Within DFT-PBEsol, the (010) surface of In2Ga2BAs5 (Cm) (5.9 Å film) is found to have a surface energy per unit area of 0.6 J/m². Within r²SCAN+SOC, a Zn dopant on a Pd site (Zn$_\text{Pd}$) in Sc$_4$PdNi$_2$Cu (R$\bar{3}$m, no. 166) (1-in-4 replacement) is found to have an electronic DOS in a window of about ±0.4 eV centered on the Fermi energy of 0.654 states/eV per atom. Within optB88-vdW, the (001) surface of CsAuSe2S (C2/c) (3.5 Å film) is found to have a calculated E$_{gap}$ of 2.0 eV. the (11$\bar{2}$0) CdHgZnTe$_3$ surface (P3m1, no. 156) (d$_{slab}$ = 9.0 Å) was studied in WC, where its calculated smallest direct gap equals 1.152 eV. Within hybrid DFT (HSE06), SmRhSi3 (I4mm) (remark: doubtful: the cell isn't fully relaxed) is found to have an electronic DOS in a window of about ±0.4 eV centered on the Fermi energy of 0.271 states/eV per atom and a spin polarisation near the Fermi level of -1.83 %. An atomically thin sheet of MoSn$_4$S$_{10}$ (C2/m, no. 12) (1 layer thick) was studied in DFT (LDA), where its electronic DOS in a window of about ±0.2 eV centered on the Fermi energy equals 0.344 states/eV per atom, its spin polarisation near the Fermi level equals 27.81 % and its maximum site-projected spin moment equals 0.725 μB. the (100) IrRh$_2$Zn surface (I$\bar{4}$m2, no. 119) (d$_{slab}$ = 3.8 Å) was studied in hybrid DFT (HSE06), where its electronic DOS in a window of about ±0.2 eV centered on the Fermi energy equals 0.686 states/eV per atom. the (010) ZrCuGaSe$_3$ surface (Cmcm, no. 63) (d$_{slab}$ = 13.4 Å) was studied in DFT (r2SCAN), where its ⟨d$_{NN}$⟩ equals 2.550 Å, its geometric slab thickness excluding atomic radii equals 12.75 Å and its separation of the closest pair of atoms equals 2.392 Å. A N dopant on an O site (N$_\text{O}$) (site 6 of 6) in CaLaFeSnO$_6$ (Pc, no. 7) (1-in-24 replacement) was studied in r²SCAN+rVV10 (remark: not the ground state; doubtful: it includes the strain energy of another functional's geometry), where its substitutional energy equals 4.5 eV. Within DFT (r2SCAN), Co$_2$HfGe$_2$ (Fmmm, no. 69) is found to have a volume per atom of 14 A^3/atom. Within BLYP, the (10-11) surface of Ni3Si4 (R-3m) (9.3 Å film) is found to have an electronic DOS in a window of about ±0.2 eV centered on the Fermi energy of 0.423 states/eV per atom. Within DFT-PBEsol, MgCd$_2$STe$_2$ (P3m1, no. 156) is found to have a Debye temperature Θ$_D$ from the average sound velocity of 178.8 K.